the gas-phase addition of CH$_{3}$OH to Ta((CH$_{3}$)$_{3}$CN)(N(CH$_{3}$)$_{2}$)3 to give Ta((CH$_{3}$)$_{3}$CNH)(N(CH$_{3}$)$_{2}$)3(CH$_{3}$O) (with CH$_{3}$OH as the second reactant) was studied in ωB97X-D3(BJ), where its Hirshfeld charge on the Ta in the product equals 0.75 e.
the gas-phase insertion TaF5 + SiH2 → Ta(SiH2F)F4 was studied in ωB97X-D3(BJ), where its Hirshfeld charge on the Ta in the product equals 0.84 e and its Hirshfeld charge on the Si in the product equals 0.30 e.
Within ωB97X-D3(BJ), the gas-phase insertion TaCl5 + SiCl2 → Ta(SiCl3)Cl4 is found to have a Hirshfeld charge on the Ta in the product of 0.47 e and a Hirshfeld charge on the Si in the product of 0.20 e.
the gas-phase addition Ta((CH3)3CN)(N(CH3)2)3 + BH3 → TaH(BH2NC(CH3)3)(N(CH3)2)3 was studied in ωB97X-D3(BJ), where its Hirshfeld charge on the Ta in the product equals 0.62 e and its Hirshfeld charge on the B in the product equals 0.10 e.